Calculated properties

ωB97M-V//r²SCAN+rVV10 gives the reaction C3H3N2* + H* → imidazole at a full inhibitor layer of imidazole (bound by imidazole + OH* → C3H3N2* + H2O; 3.3 per nm²) on amorphous HfO<sub>2</sub> with 6.7 OH/nm² (1.19 nm² cell) (remark: r2SCAN+rVV10 missed its lab check on layers' densities and losses; one patch of a glass that a learned potential made; other bonds change too) a ΔE<sub>r</sub> (products adsorbed on the surface) of -0.13 eV, a reaction energy after desorption of the gaseous product of 2.01 eV and a desorption energy of the gaseous by-product of 2.14 eV.